Computed values

At the HSE06 level, a (0001)-oriented film of Fe₇Ni₂ (about 7 Å thick ({111} on the underlying cubic axes), with Mn for the outermost Fe) shows a computed band gap of 0.00 eV.
At the HSE06 level, an Au₆Ag₅Cu(001) slab [No. 71] (12.1 Å film) (remark: doubtful: it includes the strain energy of another functional's geometry) shows a surface energy of 0.90 J/m2.
At the PBEsol level, a (0001)-oriented film of Zr₂CuZn₆ (about 11 Å thick (on the ordered crystal's own axes), with Ag for the outermost Zn) shows a work function of 4.50 eV.
At the PET-OMAD-S (machine-learned potential) level, a ZrSbSe(100) slab [No. 71] (5.6 Å film) shows a surface energy of 1.02 J/m2.
At the HSE06 level, a neutral Mn-on-Zn antisite in MnAgZn [P4/nmm] (24-atom cell) (remark: doubtful) shows a net spin moment of the cell of 33.08 μB.
At the r²SCAN+D3(BJ) level, a WRh₈(100) slab [No. 139] (8.1 Å film) shows a work function of 4.35 eV.
At the r2SCAN level, In_Sn in a sheet of HfSn₂S₆ (1 in 8) shows a work function of 7.18 eV.
According to r2SCAN, V_N× (5-fold site) in Hf₃Zr₃TaN₈ [No. 166] (30-atom cell) has a density of states within about 0.4 eV of the Fermi level of 0.275 states/eV per atom.
According to r2SCAN, the (010) surface of AgAl3 [Pmmn] (8.0 Å film) has a computed band gap of 0.00 eV.
According to PBEsol, a neutral O vacancy (next to 2 Li and 2 Nb) in Li2TaNbO6 [Pmm2] (40-atom cell, from the pure elements) has a formation energy of 5.56 eV.
At the LDA level, Au2Pd3Sn2 [C2/m] shows a density of states within about 0.4 eV of the Fermi level of 0.368 states/eV per atom.
According to PBEsol, a K₂MnI₅(100) slab [No. 107] (4.2 Å film) has a largest spin moment on one atom of 3.751 μB.